Simulation summary

Within EAM (force field), Ni4Co4Fe (space group I4/mmm, tetragonal) is found to have a lowest q = 0 optical phonon frequency ν_opt (minus sign if imaginary) of 167.8 1/cm.

Within r²SCAN, Zn6Cu5Pt (space group Immm, orthorhombic) (remark: doubtful: it relaxed to a cell whose proportions differ from the given one's by over 8%) is found to have a lowest q = 0 optical phonon frequency ν_opt (minus sign if imaginary) of 70.05 1/cm.